{"formula": "Q³ α-cristobalite SiO2(101) surface (4.9 SiOH nm⁻²)", "case": "band of the O-H stretch of OH bonded to Si (one mode per cell) at the reacting site before the step O-SiMe3* + WF6 → O-WF5* + SiMe3F (earlier: SiMe3(NMe2) binds at O-H and loses NMe2 as HNMe2), cell area 1.6 nm²", "xc": "GGA-PBEsol", "remark": "not checked against measurements", "infrared intensity per cell for polarization perpendicular to the surface [km/mol]": 30}